Simulation summary

HSEsol predicts that Pt substituting for Ir in SrIr2Zn (R-3m) (1 in 16) has a DOS near EF (about ±0.4 eV) of 0.428 states/eV per atom.
AM05 gives a neutral Mg monovacancy (V_Mg) in MgLa2CBi (P4/mmm) (supercell size: 40 atoms) (remark: doubtful) a DOS near EF (about ±0.4 eV) of 0.417 states/eV per atom.
r²SCAN predicts that Ga3Al2P2Sb3 (R3m) has a DOS near EF (about ±0.4 eV) of 0.034 states/eV per atom.
HSE gives a neutral C vacancy (site 4 of 5) in NbWSi3C5 (P3m1) (40-atom cell) a DOS near EF (about ±0.4 eV) of 0.187 states/eV per atom.
optPBE-vdW gives a neutral Pt-on-Hf antisite (Pt_Hf) in Hf2TiPt9 (P4/mmm) (supercell size: 48 atoms) a DOS near EF (about ±0.4 eV) of 0.432 states/eV per atom.
r²SCAN gives SrCa3Zn2 (P4mm) a DOS near EF (about ±0.4 eV) of 0.778 states/eV per atom.
HSE predicts that a neutral N monovacancy (V_N) in Zr3N (R-3c) (supercell size: 32 atoms) has a DOS near EF (about ±0.4 eV) of 0.566 states/eV per atom.
r2SCAN+D3(BJ)-ATM predicts that a Pt dopant on a Pd site (Pt_Pd) in MoSi2-type Ti2Pd (I4/mmm) (11.1% Pt-doped) has a DOS near EF (about ±0.4 eV) of 0.673 states/eV per atom.
BEEF-vdW predicts that a P dopant on a C site (P_C) (site 5 of 6) in HfTa2Nb3C6 (P3m1) (1 out of 24) has a DOS near EF (about ±0.4 eV) of 0.304 states/eV per atom.
GGA-PBEsol gives a Br dopant on an O site (Br_O) (4-fold site) in Ti4O5 (I4/m) (1 out of 20) a DOS near EF (about ±0.4 eV) of 0.432 states/eV per atom.
optB88-vdW predicts that a Na dopant on a Sr site (Na_Sr) in Ba4SrCa3 (P4/mmm) (1 out of 4) has a DOS near EF (about ±0.4 eV) of 1.402 states/eV per atom.
GGA-PBEsol predicts that a Sn dopant on a Hf site (Sn_Hf) (next to 1 C and 4 N) in Hf8C3N4 (C2/m) (1 out of 16) has a DOS near EF (about ±0.4 eV) of 0.275 states/eV per atom.
GGA-PBEsol gives a neutral Cu monovacancy (V_Cu) (next to 8 Cu and 4 Ni) in NiCu4 (I4/mmm) (supercell size: 25 atoms) a DOS near EF (about ±0.4 eV) of 0.706 states/eV per atom.
HSE predicts that Y2PTe (R3m) has a DOS near EF (about ±0.4 eV) of 0.377 states/eV per atom, an arithmetic mean of the Voigt and Reuss shear moduli of 50.81 GPa, a Hill-averaged Young's modulus of 124.9 GPa, an elastic tensor component C11 of 134.3 GPa, an elastic tensor component C12 of 43.28 GPa and an elastic tensor component C13 of 46.10 GPa.
BLYP gives an Ag dopant on an In site (Ag_In) in ZnIn2 (Fm-3m) (1 out of 16) (remark: doubtful) a DOS near EF (about ±0.4 eV) of 0.382 states/eV per atom.
SCAN+rVV10 predicts that a neutral Mg monovacancy (V_Mg) in MgSc4Cu5 (P4/mmm) (supercell size: 40 atoms) has a DOS near EF (about ±0.4 eV) of 0.667 states/eV per atom.